Within GGA-PBEsol, germanium grain-boundary diffusion along the CSL Σ5 (210)[001] symmetric tilt boundary in face-centred cubic copper (remark: the same calculation in r2SCAN missed its lab check) is found to have an excess energy of Ge on a substitutional site over the most favorable Ge configuration there of 0.00 eV, an energy of the Ge_Cu–V_Cu pair relative to the most stable Ge state there of 0.42 eV and an energy difference between the Ge interstitial or interstitialcy and the most stable state of Ge there of 0.29 eV. germanium grain-boundary diffusion along the CSL Σ5 (310)[001] symmetric tilt boundary in face-centred cubic gold was studied in r²SCAN (remark: this method missed its lab check), where its excess energy of Ge on a substitutional site over the most favorable Ge configuration there equals 0.00 eV and its energy of the Ge_Au–V_Au pair relative to the most stable Ge state there equals 0.24 eV.